Computed values

When Ba2NbO3N (space group Cmcm) is calculated with r2SCAN meta-GGA (remark: has imaginary modes; without LO-TO splitting), the top zone-centre optical mode is 893 cm⁻¹.
We ran r2SCAN+U on triclinic CaNiP₂O₇ (space group P1̄, No. 2) (calculated at 300 K) and found that its lattice thermal conductivity along the a axis within a single 100 nm grain is 1.9 W m-1 K-1, its single-grain lattice thermal conductivity κ_l (b axis, 100 nm grain) is 2.3 W m-1 K-1 and its lattice thermal conductivity along the c axis within a single 100 nm grain is 1.7 W m-1 K-1.
When hexagonal PrCd₃P₃ (space group P6₃/mmc, No. 194) (calculated at 300 K) is calculated with r2SCAN meta-GGA, the median MFP of heat-carrying phonons is 15 nm, the median speed of heat-carrying phonons is 2.0 km/s and the median phonon scattering time for heat-carrying modes is 7.0 ps.
When electrons in VO(AsO4) (space group Pnma) is calculated with HSE06+SOC (remark: The electrons are so heavy that they may hop rather than move in bands, which the calculation assumes), the S (600 K, doping 1e+18 cm⁻³) is -775 μV/K, the S (600 K, doping 1e+19 cm⁻³) is -576 μV/K, the S (600 K, doping 1e+20 cm⁻³) is -378 μV/K and the S (600 K, doping 1e+21 cm⁻³) is -178 μV/K.
We ran HSE06+SOC on orthorhombic CuSi₂P₃ (space group Imm2, No. 44) and found that its intrinsic carrier concentration n_i at room temperature is 1.1e+17 per cm³, its intrinsic carrier concentration n_i at T = 600 K is 4.1e+18 per cm³ and its intrinsic carrier concentration n_i at T = 900 K is 1.8e+19 per cm³.
When n-type carriers in trigonal CaTiWO₆ (space group P3̄1c, No. 163) is calculated with r2SCAN+SOC (remark: The electrons are so heavy that they may hop rather than move in bands, which the calculation assumes), the S (900 K, doping 1e+18 cm⁻³) is -925 μV/K, the S (900 K, doping 1e+19 cm⁻³) is -727 μV/K, the S (900 K, doping 1e+20 cm⁻³) is -529 μV/K and the S (900 K, doping 1e+21 cm⁻³) is -330 μV/K.
We ran r2SCAN meta-GGA on langasite-type Sr₃Ga₃TaSi₂O₁₄ and found that its mean Sr on-site force constant is 109 N/m, its mean Ga on-site force constant is 368 N/m, its mean Ta on-site force constant is 505 N/m, its mean Si on-site force constant is 739 N/m and its mean O on-site force constant is 272 N/m.
When n-type carriers in tetragonal NaPrTiO₄ (space group P4/nmm, No. 129) is calculated with r2SCAN+SOC, the max. power factor/τ (T = 300 K) is 8.9 ×10¹⁰ W/(m K² s), the max. power factor/τ (T = 600 K) is 17 ×10¹⁰ W/(m K² s) and the max. power factor/τ (T = 900 K) is 24 ×10¹⁰ W/(m K² s).
We ran r2SCAN meta-GGA on orthorhombic BaPbGeO₄ (space group P2₁2₁2₁, No. 19) (calculated at 300 K) and found that its force from third-order IFCs as % of that from second-order IFCs at classical thermal displacements is 18, its percentage of the inverse lifetime of heat-carrying phonons due to four-phonon collisions is 14 and its percentage contribution of tunneling to thermal conductivity is 19.
When rhombohedral ZrTaC₂ (space group R3̄m, No. 166) is calculated with r2SCAN meta-GGA, the superconducting critical temperature T_c at μ* = 0.10 is 6.3 K and the superconducting critical temperature T_c at μ* = 0.16 is 2.5 K.
When cubic NiSeS (space group P2₁3, No. 198) (calculated at 300 K) is calculated with r2SCAN meta-GGA, the phonon thermal conductivity (κ_ph) is 7.4 W m-1 K-1, the phonon thermal conductivity of the isotopically pure crystal is 7.7 W m-1 K-1, the lattice thermal conductivity κ_L for 100 nm grains is 4.8 W m-1 K-1, the thermal diffusivity of the lattice is 3.3 mm²/s, the isochoric heat capacity per unit volume is 2.26 MJ/(m³ K) and the heat-capacity-weighted anharmonic phonon linewidth as a percentage of frequency is 0.89.
When electrons in NaHoSe2 (space group R-3m) is calculated with r2SCAN+SOC, the S (300 K, doping 1e+18 cm⁻³) is -527 μV/K, the S (300 K, doping 1e+19 cm⁻³) is -330 μV/K, the S (300 K, doping 1e+20 cm⁻³) is -149 μV/K and the S (300 K, doping 1e+21 cm⁻³) is -41 μV/K.